DFT results

Ru₃Co₂Rh₃ [Pmm2], shear strain of +4.5% between the [010] and [001] directions
functional: SCAN+rVV10
magnetization M: 0.6 μB/atom

MnPd [P4/mmm], ε_biax = +2% in the (001) plane
functional: DFT-PBEsol
remark: not the ground state
magnetization M: 2.2 μB/atom

TaMn₂B₄ [Immm]
functional: DFT-PBEsol
magnetization M: 0.5 μB/atom

RuPtPdCu [F4̄3m]
functional: DFT-PBEsol
magnetization M: 0.5 μB/atom

V₄FeSe₄ [I4/m]
functional: DFT-r2SCAN
remark: doubtful
magnetization M: 0.0 μB/atom

EuPd5 [F-43m]
functional: DFT-PBEsol
magnetization M: 1.1 μB/atom

CrPt₅P [P4/mmm], ferromagnetic (110) sheets with alternating magnetization
functional: PBEsol+SOC
magnetization M: 0.0 μB/atom

Mn₂FePb [P4/mmm]
functional: rMS-RPBEl
magnetization M: 2.3 μB/atom

Ti3Au5 [P4/mmm]
functional: BEEF-vdW
magnetization M: 0.3 μB/atom

Ca₃CoO₆ [Fm3̄m]
functional: DFT-PBEsol
magnetization M: 0.3 μB/atom

V₂CrGaO₆ [R3]
functional: mBEEF
magnetization M: 0.1 μB/atom

OsHBr2Cl4 [C2/m], -2% biaxial strain in the (100) plane
functional: rev-vdW-DF2
magnetization M: 0.4 μB/atom

orthorhombic MnCoSi [Pnma], uniaxial [010] strain of +2%, laterally clamped
functional: TM
magnetization M: 1.3 μB/atom

MnIrCoGe [F4̄3m]
functional: DFT (LDA)
magnetization M: 1.2 μB/atom

wolframite-type manganese molybdate [P2/c]
functional: AM05
remark: not the ground state
magnetization M: 0.8 μB/atom

Fe₇Co₂ [P3̄m1], ε_biax = +0.5% in the (0001) plane
functional: DFT-PBEsol
magnetization M: 2.3 μB/atom

HfZrVSe₆ [R3]
functional: r2SCAN+D3(BJ)
magnetization M: 0.1 μB/atom

NbV₂Se₄Te₂ [P3m1], ferromagnetic (112̄0) sheets with alternating magnetization
functional: MS-B86bl
magnetization M: 0.0 μB/atom

NbCu₇ [Fm3̄m]
functional: r2SCAN+rVV10
magnetization M: 0.2 μB/atom

SmMn₂Sn₂ [I4/mmm], at the lattice parameters of SmMn₂Ge₂
functional: PBEsol+SOC
magnetization M: 1.9 μB/atom

CrRh₂Te₄ [C2/m], ε_biax = -1% in the (100) plane
functional: DFT-r2SCAN
magnetization M: 0.6 μB/atom

MgCrF₅ [C2/c], ++−− spin pattern
functional: DFT (LDA)
magnetization M: 0.0 μB/atom

L12 TiCo3 [Pm-3m]
functional: DFT-PBEsol
magnetization M: 0.6 μB/atom

Sr₂TiRuO₆ [Fm3̄m]
functional: DFT-HSE06
magnetization M: 0.2 μB/atom